Calculated properties

Formula	Case	Theory	Remark	Result
N vacancy near the interface of SiO2 on Si3N4 (model 2)	4.9 Å into the amorphous Si3N4 from interface 2, at a site bonded to 3 Si	HSE06 hybrid DFT	one site in one model; a metastable level; not converged with the cell's size; this method missed its lab check; includes rebonding	vertical level above valence band of amorphous Si3N4 (charge -2 to -3) 4.73 eV; relaxation energy after the vertical transition (charge -2 to -3) 1.58 eV; vertical level above valence band of amorphous Si3N4 (charge -3 to -2) 1.93 eV; relaxation energy after the vertical transition (charge -3 to -2) 1.21 eV; mass-weighted displacement ΔQ between the charge states (-2/-3) 3.8 amu^½ Å
missing N atom near the interface of amorphous Al2O3 with amorphous Si3N4	1.8 Å into the amorphous Si3N4 from interface 2, at a site bonded to 3 Si	HSE06 hybrid DFT	one site in one model; a metastable level; this method missed its lab check	vertical level above valence band of amorphous Si3N4 (charge +3 to +2) 3.15 eV; relaxation energy after the vertical transition (charge +3 to +2) 1.84 eV; vertical level above valence band of amorphous Si3N4 (charge +2 to +3) -0.33 eV; relaxation energy after the vertical transition (charge +2 to +3) 1.65 eV; mass-weighted displacement ΔQ between the charge states (+3/+2) 3.2 amu^½ Å